{"formula": "tetragonal OV3", "sg": "P4/nmm", "xc": "r²SCAN", "net spin moment [μB/atom]": 0.00}
{"formula": "orthorhombic AlCsTa4Te4", "sg": "Immm", "xc": "r2SCAN+rVV10", "formation energy per atom [eV per atom]": -0.62}
{"formula": "hexagonal N5RbTa2W2", "sg": "P-6m2", "xc": "r²SCAN", "mass density [g/cc]": 12.73, "cohesion energy [eV per atom]": 6.46, "DOS at the Fermi level [per eV per atom]": 0.058}
{"formula": "cubic InMnPd2", "sg": "Fm-3m", "xc": "r²SCAN", "mass density [g/cc]": 9.80, "energy relative to competing phases [meV atom⁻¹]": -4, "cohesion energy [eV per atom]": 4.02, "DOS at the Fermi level [per eV per atom]": 0.41}
{"formula": "BeNiF6", "sg": "R-3", "xc": "HSEsol", "calculated min. direct gap [eV]": 3.81, "mass density [g/cc]": 4.16, "energy relative to competing phases [meV atom⁻¹]": 126}
{"formula": "cubic Au3TaTe4", "sg": "P-43m", "case": "interstitial H atom", "xc": "the study of a defect (r2SCAN+rVV10, against HSE06's band edges)", "defect formation energy E_f (EF at midgap, most favorable chemical potentials) [eV]": 1.10}
{"formula": "orthorhombic La6O6Se3Te2Zn2(100) surface", "sg": "Imm2", "xc": "r²SCAN", "surface formation energy [J m-2]": 0.95}
{"formula": "Ta9Nb7C12N6", "sg": "P-31m", "case": "(0001) surface", "xc": "r²SCAN", "surface formation energy [J m-2]": 1.23}
{"formula": "monoclinic Ag3Au2Mn(310) surface", "sg": "C2/m", "xc": "r²SCAN", "surface formation energy [J m-2]": 0.99}
{"formula": "ScHf5S8", "sg": "C2/m", "xc": "r²SCAN", "mass density [g/cc]": 7.42, "energy relative to competing phases [meV atom⁻¹]": 76, "cohesion energy [eV per atom]": 6.00, "DOS at the Fermi level [per eV per atom]": 0.43}
{"formula": "hexagonal C4HfTi2W(10-10) surface", "sg": "P63/mmc", "xc": "r²SCAN", "E_vac − EF [eV]": 3.98}
{"formula": "zircon-type gadolinium arsenate", "xc": "r²SCAN", "average volume per atom [A^3/atom]": 13.6}
{"formula": "orthorhombic Cs2HfS4", "sg": "Pbca", "xc": "r2SCAN+rVV10", "modulus of rigidity (G) [GPa]": 13, "elastic modulus (E) [GPa]": 34}
{"formula": "monoclinic F8Ge2Ti", "sg": "P21/c", "xc": "HSE", "calculated electronic band gap [eV]": 4.34}
{"formula": "rhombohedral AsKS2", "sg": "R-3", "xc": "HSE", "calculated electronic band gap [eV]": 2.61}
{"formula": "monoclinic MnO4Ti", "sg": "P2/c", "xc": "r2SCAN+U", "mass density [g/cc]": 4.75, "energy relative to competing phases [meV atom⁻¹]": 28}